Simulation summary

At the r²SCAN level, an O atom (of a hydroxyl; neighbours Ga at 1.96 Å (which has 5 O), Zn at 2.15 Å (5 O), In at 2.63 Å (4 O); H at 0.965 Å; 0.97 Å from the defect) at interstitial H (charge -1; as a hydroxyl; nearest metals Ga at 2.5 Å, Zn at 2.7 Å, In at 3.0 Å, In at 3.2 Å and Zn at 3.6 Å) in InGaZnO₄ in the amorphous phase (remark: such values missed their lab check; a learned potential made the glass; metals trap two of the electrons, and in HSE06 such forms are almost never as stable as charge +1; includes a lasting rearrangement of the glass) shows an electric quadrupole coupling constant C_Q of the O-17 nucleus of -7.53 MHz and an asymmetry parameter of the nuclear quadrupole interaction of 0.61. At the HSE06 on r2SCAN geometries level, an O atom (bonded to 4 In; 3.27 Å from the defect) at interstitial H (charge +1; as a hydroxyl; nearest metals In at 2.7 Å, Ga at 2.7 Å, In at 2.7 Å, Ga at 2.8 Å and In at 2.9 Å) in In-Ga-O in the amorphous phase (In:Ga at. ratio 1:1) (remark: such values missed their lab check; a learned potential made the glass; includes a lasting rearrangement of the glass) shows an electric quadrupole coupling constant C_Q of the O-17 nucleus of 2.61 MHz.